diamond (carbon), N–Sn complex (NC–SnC), defect charge of -1 by r²SCAN (remark: such values missed their lab check; one k-point can split like atoms by about 0.3 eV) -> initial-state C 1s binding-energy shift from the perfect crystal (mean over 2 atoms 1.8 Å from the defect's centre) -0.22 eV, initial-state C 1s binding-energy shift from the perfect crystal (one atom 2.1 Å from the defect's centre) -3.31 eV, initial-state C 1s binding-energy shift from the perfect crystal (one atom 2.2 Å from the defect's centre) -2.43 eV, initial-state C 1s binding-energy shift from the perfect crystal (mean over 2 atoms 2.5 Å from the defect's centre, the lower in value of 2 sorts there) -2.17 eV, initial-state C 1s binding-energy shift from the perfect crystal (mean over 2 atoms 2.5 Å from the defect's centre, the higher in value of 2 sorts there) -0.90 eV, initial-state C 1s binding-energy shift from the perfect crystal (mean over 2 atoms 2.8 Å from the defect's centre) -1.09 eV
4H-silicon carbide [P63mc, #186], N–Sc complex (NC–ScSi), 4H structure, charge state 0, at the carbon site coordinated by 4 Si at 1.88 to 1.90 Å and the silicon site coordinated by 4 C at 1.88 to 1.89 Å by r²SCAN (remark: such values missed their lab check) -> initial-state C 1s binding-energy shift from the perfect crystal (mean over 2 atoms 3.5 Å from the defect's centre) 0.14 eV, initial-state C 1s binding-energy shift from the perfect crystal (mean over 2 atoms 3.8 Å from the defect's centre) 0.06 eV, initial-state Si 2p binding-energy shift from the perfect crystal (one atom 4.7 Å from the defect's centre) 0.24 eV